Computed values

Task: estimate the ωB97X-D3(BJ) result for gaseous InMe(acac)⁻ (singlet, anion of: (acetylacetonato)(methyl)indium).
Answer: Hirshfeld charge on the In atom -0.01 e, Hirshfeld charge on the methyl ligand -0.40 e and Hirshfeld charge on the acetylacetonato ligand -0.60 e

Q: What does ωB97X-D3(BJ) give for gaseous InH2(NHMe)⁻ (doublet, anion of: dihydrido(methylamido)indium)?
A: The Hirshfeld charge on the In atom is -0.10 e, the Hirshfeld charge on each lone H on the central In is -0.23 e, the Hirshfeld charge on the methylamido ligand is -0.45 e, the Hirshfeld spin population on the In atom is 0.76, the Hirshfeld spin population on each lone H on the central In is 0.07 and the Hirshfeld spin population on the methylamido ligand is 0.11.

Q: What does ωB97X-D3(BJ) give for gaseous InF2(OH) (name: difluoro(hydroxo)indium)?
A: The Hirshfeld charge on the In atom is 0.93 e, the least positive Hirshfeld charge on one F atom is -0.35 e, the most positive Hirshfeld charge on one F atom is -0.34 e and the Hirshfeld charge on the hydroxo ligand is -0.24 e.

Q: What does ωB97X-D3(BJ) give for gaseous InH2(OEt)⁺ (doublet, cation of: ethoxodihydridoindium)?
A: The Hirshfeld charge on the In atom is 0.77 e, the Hirshfeld charge on each lone H on the central In is -0.05 e, the Hirshfeld charge on the ethoxo ligand is 0.33 e, the Hirshfeld spin population on the In atom is 0.01, the Hirshfeld spin population on each lone H on the central In is 0.01 and the Hirshfeld spin population on the ethoxo ligand is 0.98.

Q: What does ωB97X-D3(BJ) give for gaseous InMeI (name: iodo(methyl)indium)?
A: The Hirshfeld charge on the In atom is 0.38 e, the Hirshfeld charge on the methyl ligand is -0.13 e, the Hirshfeld charge on the I atom is -0.25 e, the Hirshfeld spin population on the In atom is 0.63, the Hirshfeld spin population on the methyl ligand is 0.23 and the Hirshfeld spin population on the I atom is 0.14.

Task: estimate the ωB97X-D3(BJ) result for gaseous In(NEtMe)3 (name: tris(ethylmethylamido)indium).
Answer: Hirshfeld charge on the In atom 0.64 e, least positive Hirshfeld charge on one ethylmethylamido ligand -0.23 e and most positive Hirshfeld charge on one ethylmethylamido ligand -0.20 e